Ni3Ga (Pm-3m) by rSCAN -> magnetic moment 0.24 μ_B/atom; vs observed: Ni3Ga (Pm-3m): saturation moment per atom = 0.029 μB (doped with 0.1 at.% Fe; printed per Fe atom, magnetization)